## adlayer of iPr-dad on Ni(111), 1.32 nm² cell, iPr-dad: 1,4-diisopropyl-1,4-diazabutadiene
optB88-vdW//rev-vdW-DF2 results
remark: not checked against measurements; a forced packing, past saturation
mean adsorption energy per adsorbate at 3.0 per nm² (negative values mean binding): -0.97 eV

## splitting of IrCl(CO)2* into co-products IrCl(CO)* and CO* on the (111) face of iridium
optB88-vdW//rev-vdW-DF2 results
remark: the same calculation in rev-vdW-DF2 missed its lab check
reaction barrier measured from the adsorbed reactant: 0.41 eV

## α-quartz SiO2 (P3_221, no. 154), Ag at an interstitial site, charge 0, spin 1/2, about C2 symmetry, nucleus: Ag with 4 O at 2.36 to 2.58 Å and 1 Si at 2.46 Å, part of the defect and with the most spin
PBEsol on HSE06 geometries results
remark: this charge is never the stable one
∫(ρ↑ − ρ↓) dV over the atom's Voronoi cell: 0.346 electrons

## InGaZnO4 (P2/m), vacancy of Zn next to interstitial H, Ga and Zn ordered in rows, charge -1, Cs symmetry, atom: the defect's H, with 1 O as neighbours
r²SCAN results
H...O separation to the closest acceptor toward which the O-H bond is directed: 2.31 Å
O···O distance to the nearest acceptor that the O–H bond points toward: 2.96 Å
∠O–H···O (nearest acceptor faced by O–H): 123 °

## amorphous indium-zinc oxide (1:3 In:Zn), O atom (neighbours Zn at 1.93 Å (which has 4 O), Zn at 2.00 Å (4 O), Zn at 2.07 Å (3 O), In at 2.10 Å (5 O); 2.45 Å from the defect) at an O vacancy holding one H (charge +1; as H on metal; the missing O was bonded to 3 In and 1 Zn; nearest metals Zn at 2.0 Å, In at 2.1 Å, In at 2.2 Å, In at 2.7 Å and Zn at 2.8 Å)
LAK ΔSCF on r²SCAN geometries results
remark: not checked against measurements; a learned potential made the glass; without the cell's charged background, about 0.2 eV higher per unit of positive charge
core-electron binding energy shift ΔCEBE of O 1s from the O mean in the defect-free film: 0.52 eV

## amorphous indium gallium zinc oxide with an atomic ratio of In:Ga:Zn = 2:2:1, O atom (bonded to 2 In and 1 Ga; 3.24 Å from the defect) at interstitial H (charge -1; as H on metal; nearest metals In at 1.8 Å, Ga at 1.9 Å, Zn at 3.3 Å, In at 3.4 Å and In at 3.4 Å)
LAK on r²SCAN geometries results
remark: such values missed their lab check; a learned potential made the glass; usually not the lowest form at this charge; includes a lasting rearrangement of the glass
¹⁷O quadrupolar coupling constant C_Q: 2.54 MHz

## aqueous cleavage of the Si-Si bond of Si(OSiH3)2(SiH3)-SiH3 (a cluster model of silicon under its native oxide) by HF, 3 further explicit waters, etchant at 1 mol/L, associative path
PBE0-D3(BJ)/SMD//B3LYP-D4 results
remark: this method missed its lab check; the change with temperature is unreliable
log10(k_Eyring/s⁻¹) per bond at 80 °C with 1 mol/L etchant: -1.1

## the gas-phase dissociative ionization e⁻ + Ta(NtBu)Br3 → Ta(NtBu)Br2⁺ + Br + 2 e⁻
B2GP-PLYP-D3(BJ)//ωB97X-D3(BJ) results
remark: not checked against measurements
reaction threshold energy from thermochemistry at 0 K: 11.80 eV

## CH3CH(CH3)CH2C(CH3)CH3(a) → CH3CH(CH3)CHC(CH3)CH3(a) + H(a) on the Ru(10-15) facet
r²SCAN+rVV10//rev-vdW-DF2 results
remark: the same calculation in rev-vdW-DF2 missed its lab check
reaction barrier measured from the adsorbed reactant: 0.16 eV

## amorphous Al2O3 with 7.2 F/nm², ligand transfer F* + BCl3 → Cl* + BFCl2, which hands Cl to a top Al atom (originally bonded to 2 O and 2 F), 1.11 nm² cell
HSE06-D3(BJ)//r²SCAN+rVV10 results
remark: r2SCAN+rVV10 missed its lab check on barriers; a barrierless path may exist; a lower path may exist; one patch of a glass that a learned potential made; the surface is metastable, as it has a lower form
activation energy E_a, referenced to the adsorbed state: 0.24 eV
transition-state energy vs. reactants at infinite separation: -0.30 eV
reverse reaction barrier with the products still adsorbed: 0.59 eV
overall energy barrier, desorption included (largest energy rise from any state to any later state): 0.48 eV

## reaction Ni(cyclo[C(CHCH3)CHCHCHCH])* → Ni* + cyclo[C(CHCH3)CHCHCHCH]* on Al/Ni-terminated NiAl(110) precovered with 2.1 I per nm², 0.94 nm² cell
rev-vdW-DF2 results
remark: this method puts whole depositions too far uphill
surface reaction energy ΔE, each adsorbate in its own cell: 0.66 eV

## CoSi (P213), free-standing 0.78 nm diameter [100] nanowire, 20 atoms per repeat, as Co10Si10
r²SCAN results
proportion of bulk bonds up to 2.75 Å long missing from the unrelaxed as-cut structure: 31 %
ratio of undercoordinated to total atoms N_uc/N_tot for the ideal bulk truncation: 80 %

## amorphous Ta2O5 with 4.7 OH/nm², Mo(C6H6)2 adsorbed, 1.27 nm² cell, gas at 10 Pa
transition-state theory on optB88-vdW//r²SCAN+rVV10 results
remark: not checked against measurements; a structure isn't fully relaxed; one patch of a glass that a learned potential made; the slab has a lower form
log10 θ_eq of the intact molecule at 250 °C, neglecting reactions: -1.5

## free pair of neutral magnesium and tellurium atoms, lowest electronic state found, relative to the separate atoms
scalar-relativistic PBE0 results
remark: not checked against measurements
interaction energy at a separation of 0.2 Å: 11001.3 eV
interaction energy at a separation of 0.25 Å: 6784.1 eV
interaction energy at a separation of 0.3 Å: 4513.1 eV
interaction energy at a separation of 0.35 Å: 3147.9 eV
interaction energy at a separation of 0.45 Å: 1610.8 eV
interaction energy at a separation of 0.5 Å: 1191.2 eV

## S/Mo(110) with 10.7 S atoms nm⁻² adsorbed on the originally clean surface, reaction H2S(g) → S(surface) + H2(g), 0.84 nm² cell
rev-vdW-DF2//r²SCAN+rVV10 results
remark: r2SCAN+rVV10 missed its lab check
mean energy of reaction for building up this coverage from zero: -2.34 eV

## Al1 Ru1 (Pm-3m, no. 221), in uniaxial strain normal to (100), lateral lattice held
r²SCAN results
remark: run without spin, though a magnetic state lies lower at the highest stress; past the first instability in r2SCAN
lowest vibrational frequency of a small supercell strained 18% in tension (rigid translations removed, imaginary shown as negative): -1.08 THz
lowest vibrational frequency of a small supercell strained 21% in tension (rigid translations removed, imaginary shown as negative): -1.48 THz

## amorphous In2O3, In atom (bonded to 6 O at 2.07 to 2.28 Å) (the higher in coupling of 2 such), defect-free, quenched sample 2
r²SCAN results
remark: such values missed their lab check, which had only other elements; a learned potential made the glass
nuclear quadrupole interaction constant C_Q(¹¹⁵In): 175 MHz
asymmetry parameter of the nuclear quadrupole interaction: 0.41

## the gas-phase reaction CoCp2 + Si(OH)(NH2)3 → Co(OSi(NH2)3)Cp + CpH, second reactant: a molecular model of a silanol on nitride; surface modeled: silicon nitride
PBE0-D3(BJ)//ωB97X-D3(BJ) results
remark: not checked against measurements; the saddle lies below the separated products; another of the model's groups binds in the highest saddle, which may lie too low
enthalpic barrier on the quartet potential energy surface at 298 K with respect to infinitely separated reactants: 31.3 kJ/mol

## wurtzite-type GaN with zinc substituted on 16.7% and titanium on 16.7% of the cation sites, (0001) film at -2% biaxial strain, one quasi-random Ga32Zn8Ti8N48 cell
r²SCAN+rVV10 results
remark: not checked against measurements
thickness coupling coefficient kt²: 0.8 %

## diamond cubic Si (Fd-3m, no. 227), Al at an interstitial site, in its lowest form at each charge
HSE06 results
(+2/+1) charge transition level above the VBM: 0.19 eV
pressure coefficient of the (+2/+1) charge transition level with respect to the valence band edge: 1 meV/GPa
pressure coefficient of the (+2/+1) transition level relative to the conduction band, as depth below the CBM: -19 meV/GPa
observed: Si (Fd-3m): defect level above the valence band 0.17 eV (for Al, interstitial Al, double donor, second donor level (+/++))

## pristine rhodium (111) substrate, O atom (in CHO2; bonded to H and C) of reacted HCOOH (split into CHO2 (on Rh) and H (on Rh)), coverage 1.01 per nm²
RPBE ΔSCF on r²SCAN+rVV10 geometries results
remark: not checked against measurements; other products may be lower
binding-energy shift ΔE_b of the O 1s photoemission peak after adding the work function of the surface without adsorbates, taking O attached to H and C in gas-phase HCOOH as zero: -2.85 eV

## surface reaction CH3C(C)(CH2)NH2_ads → CH3C(CH2)NH2_ads + C_ads over Co(0001)
rev-vdW-DF2 results
TS bond distance of the cleaving C–C bond: 2.01 Å
modulus of the imaginary harmonic frequency of the transition structure on a rigid slab: 184 cm-1
net adsorbate charge at the transition state from Bader analysis: -0.80 e
ZPVE correction to the forward barrier height: -0.05 eV

## electron-impact dissociative attachment of TaH2F gas forming TaHF and H⁻
PBE0-D3(BJ)//ωB97X-D3(BJ) results
remark: not checked against measurements; a ground state's spin is unsure
reaction threshold energy from thermochemistry at 0 K: 2.62 eV

## gaseous GaMeBr, name: bromo(methyl)gallium
binary-encounter-Bethe (BEB) theory on Hartree-Fock orbitals with an ωB97M-V threshold results
remark: not checked against measurements
electron-impact ionisation rate coefficient for Maxwellian electrons at kT = 2 eV: 4.8e-16 m³/s
electron-impact ionisation rate coefficient for Maxwellian electrons at kT = 3 eV: 3.2e-15 m³/s
electron-impact ionisation rate coefficient for Maxwellian electrons at kT = 5 eV: 1.8e-14 m³/s
electron-impact ionisation rate coefficient for Maxwellian electrons at kT = 10 eV: 8.2e-14 m³/s

## wurtzite GaN, Ni incorporated on the Ga sublattice, charge -1, spin 1, about C1 symmetry, nucleus: Ga with 4 N at 1.90 to 1.96 Å, 3.17 Å from the atom with the most spin
HSE06 results
remark: the isotropic part lacks core polarization
⁶⁹Ga principal hyperfine coupling constant (smallest in magnitude): 10.9 MHz
intermediate-magnitude principal value of the ⁶⁹Ga hyperfine tensor: 11.1 MHz
⁶⁹Ga A-tensor eigenvalue of largest magnitude: 13.9 MHz

## amorphous-phase Ga2O3, O atom (bonded to 3 Ga; 3.85 Å from the defect) at an O vacancy (charge 0; the missing O was bonded to 4 Ga; nearest metals Ga at 1.4 Å, Ga at 2.0 Å, Ga at 2.1 Å, Ga at 2.2 Å and Ga at 3.4 Å)
HSE06 on r²SCAN geometries results
remark: such values missed their lab check; a learned potential made the glass
¹⁷O quadrupolar coupling constant C_Q: 5.88 MHz

## the gas-phase dissociation SeI → Se + I
r²SCAN-D4//ωB97X-D3(BJ) results
remark: not checked against measurements
bond cleavage energy at 0 K: 2.15 eV

## 3C-SiC crystal (F-43m) with 3.0×10²¹ germanium atoms per cubic centimeter incorporated on 6.25% of its carbon sites, periodic array of neutral dopants, at the undoped r2SCAN lattice, no spin-orbit coupling
LAK on r²SCAN geometries results
remark: not checked against measurements
number of free carriers each dopant contributes to the host bands: 0.00

## perovskite-structured SrTiO3, (111) film clamped to the lattice of SrNbO3, space group Cc, pseudocubic axes a ≤ b ≤ c, single domain at 0 K and fixed strain
GGA-PBEsol results
remark: the same calculation in r2SCAN+rVV10 missed its lab check; the cell is polar, so this may be a frozen ferroelectric's response; r2SCAN+rVV10 missed a lab check of how strain shifts anatase's soft mode; omits the quantum motion that keeps real SrTiO3 non-polar
induced polarization along the film normal at E = 1 MV/cm (softer bias polarity): 5.62 μC cm⁻²
energy-storage density W at 1 MV/cm normal to the film in the softer sense: 2.89 J/cm³

## amorphous Al2O3 film on amorphous InGa3Zn2O8, O atom (bonded to 1 H at 0.98 Å, 1 Ga at 1.99 Å, 1 Zn at 2.17 Å and 1 In at 2.44 Å; bonded to the added H; 4.0 Å into the amorphous InGa3Zn2O8 from the interface) at Hf on Ga's site with added H (charge +2; 2.5 Å into the amorphous InGa3Zn2O8 from the interface) in a stack
PBEsol ΔSCF on HSE06 geometries results
remark: atoms' shifts narrowly missed their lab check; one small model of the interface; includes a wider rearrangement of the stack
ΔE_B(O 1s) relative to the same atom in the defect-free system: 2.02 eV
initial-state part of the defect-induced O 1s BE shift (same atom, with vs. without the defect): 1.45 eV
final-state relaxation contribution to the O 1s BE shift vs. the same atom with no defect: 0.57 eV

## the reaction MoO(OH)Cl2* → MoO2Cl2* + H* on Si-terminated Mo5Si3(110)
optB88-vdW//rev-vdW-DF2 results
remark: this method puts whole depositions too far uphill; a bond is so stretched that an adsorbate may be little more than its pieces
surface reaction energy ΔE, each adsorbate in its own cell: 0.18 eV

## gaseous As(vinyl)2, name: divinylarsenic
ωB97M-V//ωB97X-D3(BJ) results
remark: not checked against measurements
vertical IP: 7.40 eV
adiabatic ionization energy: 7.35 eV
vertical electron affinity: 1.13 eV
adiabatic electron affinity: 1.25 eV
E(neutral) − E(anion) at the anion's equilibrium geometry: 1.27 eV